Simulation summary

La<sub>3</sub>FeGa<sub>3</sub>Ge<sub>2</sub> (space group P-62m) / PBEsol / formation energy: -0.63 eV/atom
Heusler ErPd2Sn / PBEsol / total magnetic moment per atom: 0.66 μB per atom
TiAl<sub>3</sub> (space group I4/mmm), Cd substituting for Ti (Cd<sub>Ti</sub>) (site 2 of 2), 25% Cd doping / r2SCAN+D3(BJ) / density of electronic states g(E) within roughly 0.4 eV on either side of the Fermi level: 0.438 states/eV per atom
Mo<sub>3</sub>Ru<sub>2</sub>Ni (space group P-6m2), (11-20)-oriented surface, film 6.8 angstroms in thickness / r2SCAN+rVV10 / specific surface energy: 3.03 J/m^2
FePd<sub>5</sub> (space group Cmmm), (010)-oriented surface, film 17.2 angstroms in thickness / r2SCAN / density of electronic states g(E) within roughly 0.2 eV on either side of the Fermi level: 0.741 states/eV per atom / near-E<sub>F</sub> spin polarization: -47.84 % / largest local magnetic moment (spin contribution): 3.517 Bohr magnetons
Ca2AgGaN (space group P21/m), (010) surface, 5.4 Å film / r2SCAN / density of electronic states g(E) within roughly 0.2 eV on either side of the Fermi level: 0.362 states/eV per atom
CaWO4 (space group I41/amd), (100) surface, 11.0 Å film / r2SCAN / calculated smallest direct gap: 4.876 eV
InGa<sub>4</sub>Al<sub>3</sub>Sb<sub>8</sub> (space group R3m), Cd substituting for Ga (Cd<sub>Ga</sub>) (site 4 of 4), 1 out of 16 / LDA (remark: doubtful: it includes the strain energy of another functional's geometry) / substitutional energy: 0.65 eV
TiWO<sub>3</sub> (space group C2/m), (100)-oriented surface, film 20.8 angstroms in thickness / PBEsol / calculated bandgap: 0.00 eV
InAsS<sub>3</sub> (space group Pnma), Bi substituting for As (Bi<sub>As</sub>), 1 out of 8 / TM (remark: doubtful: it includes the strain energy of another functional's geometry) / substitutional energy: -0.93 eV
SnBiSe<sub>3</sub> (space group P2<sub>1</sub>/m), (010)-oriented surface, film 8.1 angstroms in thickness / PBEsol / IP: 4.88 eV
Hf<sub>4</sub>CuS<sub>8</sub> (space group I-4m2), neutral S vacancy (V<sub>S</sub>) (3-fold site), 26-atom host supercell / r2SCAN (remark: doubtful: the cell's symmetry or starting geometry may have kept it from a lower structure) / density of electronic states g(E) within roughly 0.4 eV on either side of the Fermi level: 0.398 states/eV per atom
Sn<sub>3</sub>PtS<sub>8</sub> (space group P-3m1) / LDA (remark: doubtful: it includes the strain energy of another functional's geometry) / formation energy: -0.54 eV/atom
LaSc<sub>2</sub>Rh<sub>9</sub> (space group C2/m) / r2SCAN / calculated bandgap: 0.00 eV
Hf<sub>3</sub>Zr<sub>3</sub>TiN<sub>7</sub> (space group I4mm) / rev-vdW-DF2 / density of electronic states g(E) within roughly 0.4 eV on either side of the Fermi level: 0.348 states/eV per atom
CrRu<sub>3</sub> (space group Pmmn), (001)-oriented surface, film 9.2 angstroms in thickness / optB88-vdW / density of electronic states g(E) within roughly 0.2 eV on either side of the Fermi level: 1.003 states/eV per atom